Calculated properties

When monoclinic Mn2Hf2ZrS8 (C2, #5) is calculated with PBEsol+DMFT, the maximum dynamically screened moment of a d shell in the paramagnetic state is 4.756 Bohr magnetons and the maximum instantaneous local moment of a d shell is 4.782 Bohr magnetons.